Computed values

CInV₂ (space group P6₃/mmc) by r2SCAN => field gradient Vzz (V) 1.30 ×10²¹ V/m², field gradient's asymmetry (V) 0.00, quadrupole coupling size (V) 1.64 MHz, highest NQR line (V) 0.351 MHz, field gradient Vzz (In) -19.8 ×10²¹ V/m², field gradient's asymmetry (In) 0.00
CaV4O8 (space group C2/m) by r2SCAN+U => electrons per atom (filled shells, V 3d) 3.0, band centre from the valence band top (filled shells, V 3d) -3.49 eV, electrons per atom (filled shells, O 2p) 5.0, band centre from the valence band top (filled shells, O 2p) -4.52 eV
Al₂Co₃Fe (space group P4/mmm) by r2SCAN => bulk modulus 189 GPa
Ni₂O₈P₂Sr (space group P1̄) by r2SCAN+U => elastic constant (C11) 212 GPa, elastic constant (C12) 67.1 GPa, elastic constant (C13) 64.1 GPa, elastic constant (C22) 96.9 GPa, elastic constant (C23) 67.6 GPa, elastic constant (C33) 160 GPa
BrIPb (space group Pnma) by r2SCAN+rVV10 shifted to the HSE06 gap => onset of direct absorption at 1 per μm 3.45 eV, theoretical onset above band gap 0.19 eV, onset of direct absorption at 10 per μm 3.60 eV, direct absorption at 589 nm 0.00 per μm, efficiency of an ideal solar cell 0.5 μm thick by direct absorption 1.4 %
CCr₂Hf₂Si₂ (space group C2/m) by r2SCAN => electrons per atom (filled shells, Hf 5d) 3.1, band centre from the Fermi level (filled shells, Hf 5d) -3.19 eV, electrons per atom (filled shells, Cr 3d) 5.2, band centre from the Fermi level (filled shells, Cr 3d) -2.49 eV, electrons per atom (filled shells, Si 3p) 3.0, band centre from the Fermi level (filled shells, Si 3p) -4.00 eV
Cu₂Ge₂La₃Rh₂Si₂ (space group Immm) by r2SCAN => interband ε2 (3 eV) 10, interband ε2 (5 eV) 8.1
Ba₂Pd₄Sb₃Sr (space group P4̄m2) by r2SCAN+rVV10 => nearest neighbours (Pd–Sb) 2.64 Å, nearest neighbours (Sr–Pd) 2.89 Å, nearest neighbours (Ba–Pd) 3.49 Å
CuLaO₃ (space group P2₁/c) by r2SCAN shifted to the HSE06 gap => refractive index at long wavelengths 2.23, electronic permittivity 4.96, refractive index at 589 nm 2.42, birefringence at long wavelengths 0.375, birefringence at 589 nm 0.483, onset of direct absorption at 1 per μm 2.70 eV
AgBrFRb (space group P6̄m2) by r2SCAN+rVV10 => electron effective mass 0.32 electron masses
Ag₂Cr₃S₈Ta (space group P2/m) by r2SCAN => nearest neighbours (Cr–S) 2.38 Å, nearest neighbours (Ta–S) 2.44 Å, nearest neighbours (Ag–S) 2.69 Å
Ba₂F₂O₂Pd (space group I4/mmm) by r2SCAN => interband ε2 (0.5 eV) 0.02, interband ε2 (0.75 eV) 0.01, interband ε2 (1 eV) 0.01, interband ε2 (1.25 eV) 2.6, interband ε2 (1.5 eV) 1.0, interband ε2 (2 eV) 0.35
InSr₅Zn₄ (space group P4/mmm) by r2SCAN => interband ε2 (0.5 eV) 61, interband ε2 (0.75 eV) 38, interband ε2 (1 eV) 17, interband ε2 (1.25 eV) 11, interband ε2 (1.5 eV) 11, interband ε2 (2 eV) 12
Al₂NbTi₉ (space group P4/mmm) by r2SCAN => electrons per atom (filled shells, Ti 3d) 2.9, band centre from the Fermi level (filled shells, Ti 3d) -1.28 eV, electrons per atom (filled shells, Nb 4d) 4.5, band centre from the Fermi level (filled shells, Nb 4d) -1.74 eV, electrons per atom (filled shells, Al 3p) 2.7, band centre from the Fermi level (filled shells, Al 3p) -2.46 eV
GeN₂Y₃ (space group P6₃/mmc) by HSE06 => theoretical band gap 0.00 eV
RuTe₂Zr₆ (space group P6̄2m) by r2SCAN => permittivity at 633 nm (ε1) 2.3, permittivity at 633 nm (ε2) 23
Mg₂Rh₅Si₂Sn (space group P4/mbm) by r2SCAN => unscreened plasma energy of free electrons 3.40 eV, least unscreened plasma energy over polarisations 2.17 eV, lowest plasmon 13.35 eV, plasmonic quality −ε1/ε2 at 633 nm 0.13, sunlight absorbed by an opaque piece 43 %, daylight through a 10 nm film 30 %
Na₂O₃Rh (space group C2/m) by r2SCAN => formation energy -1.41 eV per atom
As₂CuSc (space group P4/nmm) by r2SCAN => quadrupole coupling size (Cu) 6.32 MHz, highest NQR line (Cu) 3.16 MHz
BaBr₄Cu (space group I4̄m2) by r2SCAN+rVV10 => formation energy -1.37 eV per atom
ClRe₃Se₄ (space group P1̄) by r2SCAN+rVV10 => elastic constant (C24) -0.8 GPa, elastic constant (C25) -0.2 GPa, elastic constant (C26) 0.5 GPa, elastic constant (C34) 5.5 GPa, elastic constant (C35) 3.2 GPa, elastic constant (C36) -4.4 GPa
Rb3Na2TlBi2 (space group P3m1) by r2SCAN+rVV10 => mean Bader charge (Rb) 0.67 e, mean Bader charge (Na) 0.76 e, mean Bader charge (Tl) -0.08 e, mean Bader charge (Bi) -1.73 e
C₇H₅KOS (space group C2/c) by r2SCAN+rVV10 => electron mass (at 4° from a) 1.6 m_e, electron mass (along b) 2.1 m_e, electron mass (at 4° from the normal to the ab plane) 4.6 m_e
CsOPaSe₂ (space group P2₁/m) by r2SCAN => r2SCAN gap without the coupling 2.24 eV